Simulation summary

With PBEsol, we obtain for the nickel silver selenide NiAgSe3 [#12] an E_form of -0.17 eV/atom.
Calculations on Cr3Fe [R-3m] with MACE-MPA-0 (machine-learned potential) yield an E_form of 0.09 eV/atom.
With r2SCAN, we obtain for In3Ga3N3PAs2 [P1] an E_form of -0.05 eV/atom.
In the lab, AlCl3 (CrCl3 type) shows a formation enthalpy of -704 kJ/mol (298 K). Calculations on the aluminum chloride AlCl3 [#148] with PET-OMat-S+D3(BJ) (machine-learned potential) yield an E_form of -1.83 eV/atom.